DFT results

1. cubic titanium carbide, Ta(Ti), 1/16 substitution: DFT-PBE D(E) averaged from about 0.4 eV below to about 0.4 eV above EF 0.177 states/eV per atom
2. Si5C4Ge [Imm2, orthorhombic], B(C) (site 1 of 2), x_B = 25%: GFN1-xTB (tight binding) D(E) averaged from about 0.4 eV below to about 0.4 eV above EF 0.160 states/eV per atom
3. Mo3W [Immm, orthorhombic], Ta(Mo) (next to 6 Mo and 2 W), x_Ta = 3.7%: DFT-PBEsol D(E) averaged from about 0.4 eV below to about 0.4 eV above EF 0.579 states/eV per atom
4. Mn3Fe3Si2 [P-6m2], Ga substituting for Si (site 1 of 2), 25% Ga: revPBE D(E) averaged from about 0.4 eV below to about 0.4 eV above EF 0.970 states/eV per atom, spin polarization P close to the Fermi level 6.49 %, total spin moment ms of the cell 18.87 μ_B, largest local magnetic moment (spin contribution) 1.701 μ_B
5. L12 yttrium trialuminide: DFT-r2SCAN D(E) averaged from about 0.4 eV below to about 0.4 eV above EF 0.293 states/eV per atom
6. PbSnNb6 [Pm-3, cubic], In(Sn), 1/4 substitution: DFT-PBE (remark: doubtful) D(E) averaged from about 0.4 eV below to about 0.4 eV above EF 1.076 states/eV per atom
7. Zr4C3N [R-3m, rhombohedral]: DFT-PBE D(E) averaged from about 0.4 eV below to about 0.4 eV above EF 0.172 states/eV per atom
8. IrO2 [Pa-3], Al substituting for Ir, 12.5% Al: DFT-r2SCAN D(E) averaged from about 0.4 eV below to about 0.4 eV above EF 0.558 states/eV per atom